With r²SCAN, we obtain for HfSi2O6(001) [P42/mnm] a surface energy γ of 0.46 J/m2.

With r²SCAN, we obtain for InGaSnO5(10-2) [P2/m] a surface energy γ of 0.99 J/m2.

With r²SCAN, we obtain for La4PdCu3(102) [Pm] a surface energy γ of 0.92 J/m2.

Calculations on Ca2Eu2In2N(001) [I41/amd] with r²SCAN yield a surface energy γ of 0.79 J/m2.

With r²SCAN, we obtain for MnFeCoNi(100) [F-43m] a surface energy γ of 2.45 J/m2.

With r²SCAN+U, we obtain for inverse spinel nickel ferrite(013) [Imma] a surface energy γ of 1.61 J/m2.

Calculations on the (130) surface of V6SiC4 [Cmcm] with r²SCAN yield a surface energy γ of 1.75 J/m2.

With r²SCAN+U+rVV10, we obtain for Zn2V4O9(10-4) [P-1] a surface energy γ of 1.27 J/m2.